First-principles data

Calculations on orthorhombic Pt2Sn (space group Pnma) with r2SCAN yield a Pt 5d partial density of states at the Fermi level per eV per Pt atom of 0.21, a Sn 5s partial density of states at the Fermi level per eV per Sn atom of 0.054 and a Sn 5p partial density of states at the Fermi level per eV per Sn atom of 0.22.
Calculations on monoclinic Ba2Au6InGa (space group C2/m) with r2SCAN yield a Ba 5d partial density of states at the Fermi level per eV per Ba atom of 0.44, an Au 5d partial density of states at the Fermi level per eV per Au atom of 0.063, an In 5s partial density of states at the Fermi level per eV per In atom of 0.067, an In 5p partial density of states at the Fermi level per eV per In atom of 0.55, a Ga 4s partial density of states at the Fermi level per eV per Ga atom of 0.086 and a Ga 4p partial density of states at the Fermi level per eV per Ga atom of 0.50.
Calculations on monoclinic Au3Al (space group C2/m) with r2SCAN yield an Au 5d partial density of states at the Fermi level per eV per Au atom of 0.074 and an Al 3p partial density of states at the Fermi level per eV per Al atom of 0.33.
With r2SCAN, we obtain for orthorhombic Ni8AlP2 (space group Immm) a Ni 3d partial density of states at the Fermi level per eV per Ni atom of 0.54, an Al 3p partial density of states at the Fermi level per eV per Al atom of 0.25 and a P 3p partial density of states at the Fermi level per eV per P atom of 0.30.
With r²SCAN+rVV10, we obtain for Sn3Se2S (space group P-3m1) a Sn 5s partial density of states at the Fermi level per eV per Sn atom of 0.003, a Sn 5p partial density of states at the Fermi level per eV per Sn atom of 0.012, a Se 4p partial density of states at the Fermi level per eV per Se atom of 0.005 and a S 3p partial density of states at the Fermi level per eV per S atom of 0.004.
Calculations on orthorhombic La2Ir2Ag (space group Immm) with r2SCAN yield a La 5d partial density of states at the Fermi level per eV per La atom of 0.72, a La 4f partial density of states at the Fermi level per eV per La atom of 0.058, an Ir 5d partial density of states at the Fermi level per eV per Ir atom of 0.36 and an Ag 4d partial density of states at the Fermi level per eV per Ag atom of 0.076.
Calculations on cubic HfRhZnAl (space group F-43m) with r2SCAN yield a Hf 5d partial density of states at the Fermi level per eV per Hf atom of 0.61, a Rh 4d partial density of states at the Fermi level per eV per Rh atom of 0.35, a Zn 3d partial density of states at the Fermi level per eV per Zn atom of 0.019 and an Al 3p partial density of states at the Fermi level per eV per Al atom of 0.21.
With r2SCAN, we obtain for tetragonal La2Co3RuP4 (space group P-4m2) a La 5d partial density of states at the Fermi level per eV per La atom of 0.48, a La 4f partial density of states at the Fermi level per eV per La atom of 0.081, a Co 3d partial density of states at the Fermi level per eV per Co atom of 0.52, a Ru 4d partial density of states at the Fermi level per eV per Ru atom of 0.58 and a P 3p partial density of states at the Fermi level per eV per P atom of 0.20.
Calculations on rhombohedral Bi2Sb2Te3 (space group R-3m) with r²SCAN+rVV10 yield a Bi 6s partial density of states at the Fermi level per eV per Bi atom of 0.002, a Bi 6p partial density of states at the Fermi level per eV per Bi atom of 0.016, a Sb 5s partial density of states at the Fermi level per eV per Sb atom of 0.001, a Sb 5p partial density of states at the Fermi level per eV per Sb atom of 0.062, a Te 5s partial density of states at the Fermi level per eV per Te atom of 0.005 and a Te 5p partial density of states at the Fermi level per eV per Te atom of 0.020.
With r2SCAN, we obtain for orthorhombic SrMg4In (space group Pmma) a Sr 4d partial density of states at the Fermi level per eV per Sr atom of 0.67, an In 5s partial density of states at the Fermi level per eV per In atom of 0.028 and an In 5p partial density of states at the Fermi level per eV per In atom of 0.28.
With r²SCAN+rVV10, we obtain for monoclinic AlNb2Te4 (space group P21/c) an Al 3p partial density of states at the Fermi level per eV per Al atom of 0.077, a Nb 4d partial density of states at the Fermi level per eV per Nb atom of 0.89, a Te 5s partial density of states at the Fermi level per eV per Te atom of 0.009 and a Te 5p partial density of states at the Fermi level per eV per Te atom of 0.14.
With r²SCAN+rVV10, we obtain for tetragonal Y5ZnTe4 (space group I4/m) an Y 4d partial density of states at the Fermi level per eV per Y atom of 0.49, a Zn 3d partial density of states at the Fermi level per eV per Zn atom of 0.013, a Te 5s partial density of states at the Fermi level per eV per Te atom of 0.005 and a Te 5p partial density of states at the Fermi level per eV per Te atom of 0.066.
Calculations on tetragonal K8CaPo6 (space group I-42m) with r²SCAN+rVV10 yield a Ca 3d partial density of states at the Fermi level per eV per Ca atom of 0.10 and a Po 6p partial density of states at the Fermi level per eV per Po atom of 0.83.
Calculations on orthorhombic RhZnGa (space group Pmmm) with r2SCAN yield a Rh 4d partial density of states at the Fermi level per eV per Rh atom of 0.33, a Zn 3d partial density of states at the Fermi level per eV per Zn atom of 0.010, a Ga 4s partial density of states at the Fermi level per eV per Ga atom of 0.028 and a Ga 4p partial density of states at the Fermi level per eV per Ga atom of 0.26.
With r2SCAN, we obtain for Ga3Bi (space group P4mm) a Ga 4s partial density of states at the Fermi level per eV per Ga atom of 0.10, a Ga 4p partial density of states at the Fermi level per eV per Ga atom of 0.25, a Bi 6s partial density of states at the Fermi level per eV per Bi atom of 0.027 and a Bi 6p partial density of states at the Fermi level per eV per Bi atom of 0.49.
With r2SCAN, we obtain for tetragonal Hf2Pt2Au (space group P4/mbm) a Hf 5d partial density of states at the Fermi level per eV per Hf atom of 0.81, a Pt 5d partial density of states at the Fermi level per eV per Pt atom of 0.17 and an Au 5d partial density of states at the Fermi level per eV per Au atom of 0.13.